First-principles data

* Hf$_2$ZrPd$_9$ in P4/mmm, neutral H$_{\mathrm{i}}$, 24-atom cell: optB88-vdW (remark: doubtful: the average over energy may be far from the value at the Fermi level itself, and can even change the other way) DOS within ~0.4 eV of E$_F$ 0.329 states/eV per atom
* L12 YbAl$_3$, (311) surface plane, 7.6 Å film: r2SCAN+D3(BJ)+SOC electron work function 3.49 eV
* CrCoNiPt in Pmmm: PBEsol+SOC (remark: doubtful) DOS within ~0.4 eV of E$_F$ 1.366 states/eV per atom, largest single-site spin moment (m$_{max}$) 1.940 Bohr magnetons, highest atom-resolved orbital moment m$_L$ in absolute value 0.029 Bohr magnetons
* PbClBr in Pnma, (110) surface plane, 7.8 Å film: GGA-PBEsol γ$_{surf}$ 0.18 J m⁻²
* VNbO$_4$ in C2/m, (001) surface plane, 18.7 Å film: AM05 DOS within ~0.2 eV of E$_F$ 0.585 states/eV per atom, spin polarization around the Fermi energy 99.71 %, largest single-site spin moment (m$_{max}$) 1.774 Bohr magnetons
* β-cristobalite SiO2 in I-42d, Nb substituting for Si, 1 in 16: r²SCAN net spin magnetic moment per cell 1 Bohr magnetons
* Y$_2$RhSi$_3$ in P6$_3$/mmc, Zr$_{\mathrm{Y}}$ (next to 12 Si), 1 in 8: r²SCAN DOS within ~0.4 eV of E$_F$ 0.284 states/eV per atom
* La$_2$RhSn$_4$ in Amm2, (110) surface plane, 6.5 Å film: r²SCAN mean nearest-neighbor separation 2.799 Å, film thickness measured between the outermost atomic centers 4.929 Å, shortest interatomic distance d$_{min}$ 2.599 Å
* Nb$_4$AuSiC$_2$ in P$\bar{6}$m2: MACE-MPA-0 (machine-learned potential) (remark: without LO-TO splitting) maximum zone-center phonon frequency (no LO-TO splitting) 487 cm^-1
* In$_3$SeF$_7$, O$_{\mathrm{F}}$ (site 1 of 3) in a sheet, 1 in 21: SevenNet-0 (machine-learned potential) substitution energy 1.13 eV
* Ca4La in R-3m, (11-20) surface, 3.8 Å film: r2SCAN+SOC (remark: doubtful: it includes the strain energy of another functional's geometry) γ$_{surf}$ 0.65 J m⁻²
* Zr$_2$Ir$_3$In$_2$ in R$\bar{3}$m, neutral V$_{\mathrm{Ir}}$ (11-fold site), 28-atom cell: DFT-LDA DOS within ~0.4 eV of E$_F$ 0.424 states/eV per atom
* PbClI in P4/nmm, (100) surface plane, 9.5 Å film: GGA-PBEsol γ$_{surf}$ 0.10 J m⁻²
* Hf$_3$TaFe$_4$ in P4/mmm, (110) surface plane, 10.9 Å film: GGA-PBEsol magnetic moment per atom 0.02 μ_B/atom
* V2Pt3Zn in P4/mmm, (110) surface, 5.8 Å film: GGA-PBEsol electron work function 4.91 eV
* Zr$_2$Ge, (100)-oriented slab, about 8 Å thick, with Sb for the outermost Ge: GGA-PBEsol electron work function 3.80 eV